DFT results

[PET-MAD-S 1.6 (machine-learned potential)] PbSiC2 (R3m): energy of formation = 0.83 eV per atom
[DFT (LDA)] MoSeTe, nanosheet: ionization potential = 5.31 eV
[LAK] W2C (P-31m), S substituting for C (site 1 of 2), 1 in 9: density of states within about 0.4 eV of the Fermi level = 0.426 states/eV per atom
[DFT (LDA)] In6Ga2Te3Se5 (Pm): volume = 29.3 Å³ per atom
[r2SCAN+D3(BJ)] trigonal MoS3TeW (No. 156), In incorporated on the W sublattice, 1 out of 4: lattice constant a = 3.338 Å, lattice constant c = 12.56 Å, mean distance from the doped site to its 6 nearest neighbours = 2.568 Å, change in volume per atom = 3.412 %
[DFT-PBEsol] monoclinic Ge3O8Si (No. 10), neutral antisite Si on the Ge sublattice (site 2 of 2), 48-atom supercell, referenced to the pure elements (remark: doubtful: it includes the strain energy of another functional's geometry): defect formation energy = -3.09 eV
[r2SCAN+D3(BJ)-ATM] trigonal CdMgSSe (No. 156): shear modulus (Hill average) = 17.06 GPa, Young's modulus (Hill average) = 46.45 GPa, elastic constant C11 = 79.80 GPa, elastic constant C12 = 46.91 GPa, elastic constant C13 = 40.07 GPa, elastic constant C33 = 89.06 GPa
[DFT-PBE] monoclinic Al6Cu (No. 12), (100) face, 11.2 Å thick film: work function = 4.15 eV
[PET-OMat-S (machine-learned potential)] FeB-type MnB (Pnma), (001) surface, 6.1 Å film: surface energy = 3.16 J/m²
[PBE+D3(BJ)] trigonal NbS3SeTa (No. 156) (remark: doubtful): density of states within about 0.4 eV of the Fermi level = 0.653 states/eV per atom
[DFT-PBE] Al2SSe, neutral Al vacancy defect (next to 1 Al and 3 Se) in a sheet, 36-atom supercell: computed widest gap near the Fermi level = 1.642 eV, computed gap between filled and empty levels = 0.000 eV
[PET-OMAD-S+D3(BJ) (machine-learned potential)] rhombohedral Al3In3N8Y2 (No. 166) (remark: doubtful: the cell and its end members may not have kept one structure): energy of mixing from YIn3N4 and YAl3N4 in the R-3m structure = 70.88 meV/atom
[DFT-PBE] tetragonal AlV (No. 123), (110) face, 7.6 Å thick film: work function = 4.24 eV
[DFT-PBE] rhombohedral LiNa3Nb2O12Sb2 (No. 146): energy of formation = -2.01 eV per atom
[SevenNet-0 (machine-learned potential)] epsilon-Au3In, (100) face, 7.1 Å thick film: surface energy = 0.35 J/m²
[PBE+D4] AlBN2, (010)-oriented film, ≈10-Å-thick layer, indices in the ordered crystal's lattice basis: computed band gap = 2.12 eV
[PBE+D3(BJ)] triclinic Ag2AlCl8In (No. 2): bulk modulus = 20 GPa
[DFT-PBE] rhombohedral GaInNSb (No. 160), neutral antisite Ga on the In sublattice, 28-atom supercell, referenced to the pure elements (remark: doubtful: it includes the strain energy of another functional's geometry): defect formation energy = -0.09 eV
[DFT-PBE] tetragonal B5CLa (No. 99), P incorporated on the C sublattice, 1 out of 4: density of states within about 0.4 eV of the Fermi level = 0.266 states/eV per atom
[vdW-DF] tetragonal BiLaOS2, nanosheet, 2-layer: electron affinity = 4.49 eV
[r2SCAN+SOC] hexagonal Al3Th (No. 194), neutral antisite Th on the Al sublattice, in the thorium-rich limit, using a cell of 24 atoms (remark: doubtful: it includes the strain energy of another functional's geometry): defect formation energy = 1.66 eV
[DFT-PBEsol] monoclinic GeMoSi (No. 12): energy of formation = -0.41 eV per atom
[DFT-PBEsol] rhombohedral AlCdIn3MgO8 (No. 160): volume = 12.5 Å³ per atom
[vdW-DF-C09] HfZrSi4 (Pmma), (100) surface, 5.5 Å film: density of states within about 0.2 eV of the Fermi level = 0.476 states/eV per atom